Crystal, Space group, System, Theory, Remark, Result
a-In–Ga–Zn–O with cation ratio In:Ga:Zn = 3:1:1, -, "In atom (bonded to 5 O; 2.91 Å from the defect) at an O vacancy holding one H (charge -1; as H on metal; the missing O was bonded to 2 In, 1 Ga and 1 Zn; nearest metals Zn at 2.0 Å, Ga at 2.1 Å, In at 2.3 Å, In at 2.5 Å and In at 3.2 Å)", r2SCAN, "such values missed their lab check, which had only other elements; a learned potential made the glass; it may ionize in a larger cell; metals trap two of the electrons, and in HSE06 such forms are almost never as stable as charge +1", C_Q (e²qQ/h) of ¹¹⁵In -104 MHz; EFG tensor asymmetry 0.19
gaseous CoS2, -, name: cobalt disulfide, binary-encounter-Bethe (BEB) theory on G0W0 levels//ωB97X-D3(BJ), not checked against measurements; a ground state's spin is unsure, total electron-impact ionization cross section at 10 eV 0.0733 Å²; total electron-impact ionization cross section at 12 eV 0.925 Å²; total electron-impact ionization cross section at 15 eV 2.76 Å²; total electron-impact ionization cross section at 20 eV 5.22 Å²; total electron-impact ionization cross section at 30 eV 8.41 Å²; total electron-impact ionization cross section at 50 eV 10.7 Å²
trimolybdenum silicide, "Pm-3n, no. 223", Ag_Mo center, PBEsol on r2SCAN geometries, not checked against measurements, "defect formation energy of dissolved Ag, chemical potentials fixed by bulk Ag and bulk Mo 3.00 eV"
"fluorinated monoclinic ZrO2(-111), with 18.0 F per nm²", -, "reaction Zr* + 4 F* + 4 Ga(NMe2)3(g) → Zr vacancy + Zr(NMe2)4(g) + 4 GaF(NMe2)2(g) at a top Zr atom (originally bonded to 6 F; already out on the surface, 6.4 Å from its lattice site), in a rebuilt form of the surface, 1.33 nm² cell", RPBE//r2SCAN+rVV10, "r2SCAN+rVV10 missed its lab check on which materials etch; the surface has many rebuilt forms, and lower ones may exist; the surface is metastable, as it has a lower form", "overall reaction energy, normalised to the number of atoms removed 2.59 eV"
Co substitutionals on Ti sites at the (101) TB in C54 TiSi2, -, "solute coverage 1.24 nm⁻², axes a < b < c", r2SCAN + Landauer transport, this method missed its lab check on pure metals' clean boundaries; may not be converged, "excess specific resistance relative to the clean boundary 0.646 fΩ m²; resistance-area product 1.63 fΩ m²; average reflection probability R 51.1 %; area-normalised Landauer conductance, G/A 0.3142 ×10¹⁵ S/m²"
α-alumina, "R-3c, no. 167", "(N_O + Cu_i) complex, charge +3, spin 3/2, about C1 symmetry, nucleus: Cu with 5 O at 1.91 to 1.98 Å, 1 N at 1.93 Å and 1 Al at 2.28 Å, part of the defect, 1.93 Å from the atom with the most spin", DD-PBE0 on HSE06 geometries, "transition-metal guests' couplings missed their lab check; the orbital term is left out, and may be large", axial hyperfine parameter b of copper-63 (A∥ = a_iso + 2b) -21.0 MHz
hydrogen interstitial near the heterointerface of an amorphous La2O3 film on amorphous SiO2, -, "1.6 Å inside amorphous La2O3 from interface 1, 1×La + 1×O bonding in charge state +1, 3×La in charge state -1, Fermi level at VBM(a-La2O3), μ referenced to gas-phase H2", HISS, one site in one model; its depth differs with its charge; not checked against measurements, formation energy (q = +1) -3.56 eV
gas-phase reaction MoO2(acac)2 + cyclo[NHSiH2NHSiH2] → MoO2(NHSiH2NHSiH2OC(CH3)(CHC(O)(CH3)))(acac), -, second reactant: a molecular model of a silazane ring of two Si; surface modeled: silicon nitride; acac: acetylacetonate, ωB97M-V//ωB97X-D3(BJ) (ωB97X-V for some structures), "another of the model's groups binds in the highest saddle, which may lie too low", Eckart tunnelling correction κ for the highest-energy TS at 100 °C 1; Eckart tunnelling correction κ for the highest-energy TS at 200 °C 1; Eckart tunnelling correction κ for the highest-energy TS at 300 °C 1; Eckart tunnelling correction κ for the highest-energy TS at 400 °C 1